tetragonal Al$_{8}$NiSc$_{2}$ (P4/mmm) was studied in r2SCAN, where its shear modulus G equals 78 GPa and its E equals 186 GPa.

a film of Fm$\bar{3}$m CeO$_{2}$(111) on Fd$\bar{3}$m Ge(111) was studied in r²SCAN+rVV10, where its interfacial work of separation equals 2.05 J m-2, its d$_{min}$ (film–substrate) equals 1.80 Å and its interface dipole potential step ΔV equals -0.0282 eV.

amorphous La0.6Sc0.4O1.5 on 4H-SiC was studied in r²SCAN with hybrid band edges (remark: a learned potential made the glass), where its valence band offset (VBO, barrier for holes) equals 2.03 eV.

Within r²SCAN+rVV10, a film of R$\bar{3}$ CaSnO$_{3}$(01$\bar{1}$2) on I$\bar{4}$2d CuGaS$_{2}$(101) is found to have an interfacial work of separation of 0.998 J m-2, a d$_{min}$ (film–substrate) of 1.86 Å and an interface dipole potential step ΔV of -1.94 eV.

a film of R$\bar{3}$m SrZrN$_{2}$(10$\bar{1}$4) on Fd$\bar{3}$m Y$_{2}$Ti$_{2}$O$_{7}$(110) was studied in r²SCAN+rVV10, where its interfacial work of separation equals 1.48 J m-2, its d$_{min}$ (film–substrate) equals 1.82 Å and its interface dipole potential step ΔV equals -0.584 eV.

Within r²SCAN+rVV10, KCl(110) covered by Cu(111) is found to have a film–substrate separation of 2.69 Å.

Within r²SCAN+rVV10 with HSE06 band edges, R$\bar{3}$c AlF$_{3}$(01$\bar{1}$2) on a R$\bar{3}$c Ga$_{2}$O$_{3}$(10$\bar{1}$1) substrate, lattice match 2 is found to have a valence band discontinuity ΔE$_{v}$ (positive if higher in AlF$_{3}$) of -2.25 eV and a conduction band discontinuity ΔE$_{c}$ (positive if higher in AlF$_{3}$) of 3.86 eV.

a film of F$\bar{4}$3m NbRuSb(110) on F$\bar{4}$3m GaSb(110) was studied in r²SCAN+rVV10, where its interfacial work of separation equals 2.28 J m-2, its d$_{min}$ (film–substrate) equals 2.63 Å and its interface dipole potential step ΔV equals 0.0914 eV.

Within r²SCAN+rVV10, a film of Fm$\bar{3}$m Au(100) on I4/mmm Sr$_{3}$Ti$_{2}$O$_{7}$(001) (remark: this method failed a lab check: work of separation) is found to have an interfacial work of separation of 0.806 J m-2.

R3m InSe(0001) on a Fm$\bar{3}$m MgO(100) substrate was studied in r²SCAN+rVV10 with HSE06 band edges, where its valence band discontinuity ΔE$_{v}$ (positive if higher in InSe) equals 0.881 eV and its conduction band discontinuity ΔE$_{c}$ (positive if higher in InSe) equals -4.69 eV.

Within r²SCAN+rVV10, a film of Im$\bar{3}$m Mo(100) on Pmc2$_{1}$ AlInN$_{2}$(010) [wurtzite (10-10)] is found to have a d$_{min}$ (film–substrate) of 2.03 Å and an interface dipole potential step ΔV of -0.228 eV.

Within r²SCAN+rVV10, a film of R$\bar{3}$m PdCoO$_{2}$(0001) on P2/c ScTaO$_{4}$(110) is found to have a d$_{min}$ (film–substrate) of 2.00 Å and an interface dipole potential step ΔV of 0.158 eV.

a Pm$\bar{3}$m MgAu(100) contact on P4$_{1}$2$_{1}$2 SiO$_{2}$(001) was studied in r²SCAN+rVV10 with HSE06 band edges (remark: this method failed a lab check: a barrier's change between two metals on one substrate), where its Schottky barrier Φ$_{n}$ equals 2.67 eV and its Schottky barrier Φ$_{p}$ equals 4.88 eV.

Within r²SCAN+rVV10, a film of P6$_{3}$/mmc Ti$_{2}$AlN(0001) on Fdd2 Ba$_{3}$P$_{4}$(010) (remark: this method failed a lab check: work of separation) is found to have an interfacial work of separation of 2.75 J m-2.

Within r²SCAN+rVV10, a film of I4/m Ti$_{5}$Te$_{4}$(110) on Fm$\bar{3}$m RbI(100), lattice match 2 (remark: this method failed a lab check: work of separation) is found to have an interfacial work of separation of 0.315 J m-2.

Within r²SCAN+rVV10, a film of P6$_{3}$/mmc Cd(10$\bar{1}$0) on P$\bar{6}$m2 WC(10$\bar{1}$0) is found to have an interfacial work of separation of 1.86 J m-2, a d$_{min}$ (film–substrate) of 2.31 Å and a ΔΦ (Cd relative to WC) of -1.39 eV.

Within r²SCAN+rVV10, C2221 BaNb2O6(010) on C2/m AlNbO4(110) is found to have an interfacial work of separation of 1.26 J m-2, a d$_{min}$ (film–substrate) of 1.93 Å and an interface dipole potential step ΔV of -0.703 eV.

Within r²SCAN+rVV10 with HSE06 band edges, I41/a NbO2(101) on Aea2 Si2CN4(100) is found to have a valence band discontinuity ΔE$_{v}$ (positive if higher in NbO$_{2}$) of 0.823 eV and a conduction band discontinuity ΔE$_{c}$ (positive if higher in NbO$_{2}$) of -3.43 eV.

Within r²SCAN+rVV10, HfNCl on PtTeSe is found to have a binding energy per unit area of 12.9 meV Å⁻², an interfacial distance of 3.45 Å and a potential step due to the interface dipole of -0.105 eV.

Within r²SCAN+rVV10, a film of F$\bar{4}$3m BAs(110) on Fd$\bar{3}$m Ge(110), lattice match 4 is found to have an interfacial work of separation of 1.81 J m-2, a d$_{min}$ (film–substrate) of 2.07 Å and an interface dipole potential step ΔV of 0.856 eV.

Within r²SCAN+rVV10 with HSE06 band edges, the 2D heterostructure MgBr$_{2}$/In2Se3-down is found to have a conduction band discontinuity ΔE$_{c}$ (positive if higher in MgBr$_{2}$) of 1.86 eV.

Within r²SCAN+rVV10, a film of P6$_{3}$/mmc GaSe(0001) on P6$_{3}$/mmc WS$_{2}$(0001) is found to have an interfacial work of separation of 0.263 J m-2, a d$_{min}$ (film–substrate) of 3.51 Å and an interface dipole potential step ΔV of -0.0356 eV.

Within r²SCAN+rVV10, a film of Pm$\bar{3}$m ScPd$_{3}$(111) on Fm$\bar{3}$m Al(111) is found to have an interfacial work of separation of 3.89 J m-2, a d$_{min}$ (film–substrate) of 2.53 Å and a ΔΦ (ScPd$_{3}$ relative to Al) of 0.395 eV.

Within r²SCAN+rVV10, a film of Fm$\bar{3}$m CaTe(100) on P4$_{1}$2$_{1}$2 SiO$_{2}$(001) is found to have a d$_{min}$ (film–substrate) of 2.23 Å.

Within r2SCAN, the Ge(100)–Pt$_{3}$Si interface is found to have a specific interface energy γ$_{i}$ of 0.0707 J m-2.

Within r²SCAN+rVV10 with HSE06 band edges, R$\bar{3}$m Ba$_{3}$P$_{2}$O$_{8}$(0001) on a P6$_{3}$/mmc WSe$_{2}$(0001) substrate is found to have a valence band discontinuity ΔE$_{v}$ (positive if higher in Ba$_{3}$P$_{2}$O$_{8}$) of -0.723 eV and a conduction band discontinuity ΔE$_{c}$ (positive if higher in Ba$_{3}$P$_{2}$O$_{8}$) of 4.92 eV.

P4/nmm LaOF(101) on a F$\bar{4}$3m BeS(111)B substrate, lattice match 2 was studied in r²SCAN+rVV10 with HSE06 band edges, where its valence band discontinuity ΔE$_{v}$ (positive if higher in LaOF) equals -1.72 eV and its conduction band discontinuity ΔE$_{c}$ (positive if higher in LaOF) equals 0.592 eV.

Within r2SCAN, the (213) surface of LiCu3 (I4/mmm) is found to have a vacuum work function of 3.68 eV.

Within r²SCAN+rVV10, a film of P3$_{1}$21 AlAsO$_{4}$(0001) on P$\bar{3}$m1 La$_{2}$O$_{3}$(0001) is found to have an interfacial work of separation of 1.67 J m-2, a d$_{min}$ (film–substrate) of 1.68 Å and an interface dipole potential step ΔV of 1.57 eV.

Within r²SCAN+rVV10, a film of Fd$\bar{3}$m YIr$_{2}$(100) on Fm$\bar{3}$m CdO(100) is found to have a d$_{min}$ (film–substrate) of 2.19 Å and an interface dipole potential step ΔV of -0.854 eV.

AlOCl on Mo0.75W0.25Se2 was studied in r²SCAN+rVV10 with HSE06 band edges (remark: this method failed a lab check: barrier for holes), where its valence band discontinuity ΔE$_{v}$ (positive if higher in Mo$_{0.75}$W$_{0.25}$Se$_{2}$) equals 3.38 eV.

Within r²SCAN+rVV10 with HSE06 band edges, P$\bar{4}$m2 AlInAs$_{2}$(100) [zincblende (110)] on a Fm$\bar{3}$m GeTe(100) substrate, lattice match 4 is found to have a valence band discontinuity ΔE$_{v}$ (positive if higher in AlInAs$_{2}$) of -0.703 eV and a conduction band discontinuity ΔE$_{c}$ (positive if higher in AlInAs$_{2}$) of 0.413 eV.